Simulation summary

formula; method; remark; result
P63/mmc Mg3BN3(10-10) on Fm-3m ZrO2(110); r2SCAN+rVV10; -; "work of separation 1.99 J/m2; minimum atom–atom distance between film and substrate 1.99 angstrom; interface dipole barrier -0.34 eV"
cubic GaSb(110) on SnSe(100) (Pnma); r2SCAN+rVV10 with HSE06 band edges; -; "VBM of GaSb relative to SnSe 1.06 eV; CBM of GaSb relative to SnSe 0.70 eV"
monolayer ZrSe₃ contacted by TiN(100); r2SCAN+rVV10 with HSE06 band edges; "the sheet didn't stay whole; this method failed a lab check: a barrier's change between two contacts, against spectra"; "n-type Schottky barrier height 0.332 eV; p-type Schottky barrier height 0.892 eV"
hcp Er(0001)/cubic Gd₂O₃(110) Schottky contact; r2SCAN+rVV10 with HSE06 band edges; "this method failed a lab check: a barrier's change between two metals on one substrate; 4f levels left out"; "n-type Schottky barrier height 0.81 eV; p-type Schottky barrier height 4.58 eV"
orthorhombic BaCO₃(001)/cubic GaN(111)A; r2SCAN+rVV10; -; "work of separation 1.62 J/m2; minimum atom–atom distance between film and substrate 1.96 angstrom; interface dipole barrier -1.76 eV"
film of Ir(111) on PbF₂(110) (fluorite type); r2SCAN+rVV10 with HSE06 band edges; -; n-type Schottky barrier height 2.86 eV
film of Fe₃Ir on amorphous HfO₂; r²SCAN; a learned potential made the glass; "separated-electrode WF 4.205 eV; W_sep (unrelaxed) 2.417 J/m2"
amorphous Ge0.8Si0.2O2 on GaN; dielectric-dependent PBE0; a learned potential made the glass; calculated band gap of the dielectric 7.137 eV